First-principles data

PBEsol predicts that Ti$_2$Pt$_2$NiCuAl$_2$ in P$\bar{4}$m2, #115 (ε_[001] = -3%, uniaxial) (remark: without LO-TO splitting) has a highest-frequency Γ mode without LO–TO splitting of 351 1/cm.
r²SCAN gives Ba2TlSbO6 in I4/m (remark: without LO-TO splitting) a highest-frequency Γ mode without LO–TO splitting of 702 1/cm.